With optPBE-vdW, we obtain for Pb2ScBiO6 in R-3 (+0.75% uniaxial strain along [0001]) an electron effective mass m* of 0.55 m₀.
With mBEEF, we obtain for PbBe₃S₃Se in Pmm2 (remark: doubtful) an electron effective mass m* of 0.82 m₀.
Calculations on GeSn₂Zn₃O₆ in P4mm (keeping the CdSn₂Zn₃O₆ lattice) with rev-vdW-DF2 yield an electron effective mass m* of 0.57 m₀.
Calculations on Ba₂Sc₂S₅ in Ima2 with PBEsol yield an electron effective mass m* of 0.39 m₀.
With optB88-vdW, we obtain for C₁₈H₁₀Cl₂O₂S₂ in P1̄ (remark: doubtful) an electron effective mass m* of 5.86 m₀.
Calculations on In₂AlBN₄ in Pm with LDA yield an electron effective mass m* of 0.21 m₀.
With r²SCAN+D3(BJ), we obtain for HfPtSSe₃ in Pm (remark: doubtful) an electron effective mass m* of 0.33 m₀.
Calculations on NaAg2AlH6 in Fm-3m with r2SCAN yield an electron effective mass m* of 0.51 m₀.
With r²SCAN+rVV10, we obtain for Sr₂ZrTiO₆ in Fm3̄m an electron effective mass m* of 0.62 m₀.
With rSCAN, we obtain for Na₂CdBr₄ in Cmmm (-2.25% [001] uniaxial strain) an electron effective mass m* of 0.38 m₀.
With r2SCAN, we obtain for C12H10Cl2CdN2O4 in P-1 an electron effective mass m* of 5.81 m₀.
Calculations on Ag2GeS2Te in Cmc21 with PBEsol yield an electron effective mass m* of 0.07 m₀.
With SCAN+rVV10, we obtain for Be₂Mg₃Se₂Te₃ in R3m (biaxially strained by +2% in the (0001) plane) an electron effective mass m* of 0.25 m₀.
Calculations on SnSi₆C₇ in Imm2 with PBEsol yield an electron effective mass m* of 0.29 m₀.
Calculations on MgLa₂PbO₆ in R3̄ with mBJ yield an electron effective mass m* of 1.10 m₀.
With r2SCAN, we obtain for Cs₂SiH₆ in Fm3̄m (-1% [001] uniaxial strain) an electron effective mass m* of 0.44 m₀.